First-principles data

thallium dilead pentabromide (space group #140) by PBE -> mean atomic volume 33.6 Å³/atom
ordered Sn0.25Si0.75S2 (space group #81) by r2SCAN+rVV10 -> ΔEf -0.67 eV per atom
Ca2CrSbO6 (space group #163) by r2SCAN+U -> mean atomic volume 12.5 Å³/atom
Nb2CAs MAX phase by PBE -> mean atomic volume 14.4 Å³/atom
ordered K0.5Li0.5MgH3 (space group #149) by HSE06 -> mean atomic volume 14.6 Å³/atom
Pd5PtCu2 (space group P4/nmm) by r2SCAN -> crystal density 12.50 g/cm^3, E_hull (compound itself excluded from the hull) 15 meV/atom, cohesion energy 4.31 eV per atom, density of states at the Fermi energy 1.18 per eV per atom
NaFe3O5 (space group #12) by r2SCAN -> ΔEf -1.69 eV per atom
CsMnScTe3 (space group #63) by r2SCAN linear response, Monte Carlo -> Néel temperature from linear-response theory 132 K